Computed values

Compound & Space group & Case & Theory & Remark & Result \\
\hline
Cu4Zn3Al2 & P-3m1 & (10-10) surface, 7.2 Å film & HSE06 & doubtful: the cells may differ in a second way, such as a distortion that only some of them made, so their differences needn't come from the stated change & vacuum work function 4.34 eV \\
PtNi$_{5}$CoFe & Immm & - & MACE-MPA-0 (machine-learned potential) & - & mean atomic volume 11.8 Å^3/atom \\
BiYLa & I4/mmm & - & HSE06 & - & density of states within about 0.4 eV of the Fermi energy 0.799 states/eV per atom \\
Cd5Pb3Sn2Se4Te6 & C2 & - & SG4 & doubtful: it includes the strain energy of another functional's geometry & excess enthalpy over a mechanical mixture of Imm2 Pb$_{4}$SnSe$_{2}$Te$_{3}$ and Imm2 Cd$_{4}$SnSe$_{2}$Te$_{3}$ 27.00 meV atom⁻¹ \\